formula & space group & functional & remark & alloy formation enthalpy from the I-4 parent compounds PbHg2MgTe4 and PbHg2MgS4 [meV atom⁻¹] \\
\hline
PbHg2MgTeS3 & P1 & DFT (PBEsol) & doubtful: the cell and its end members may not have kept one structure & -15.47 \\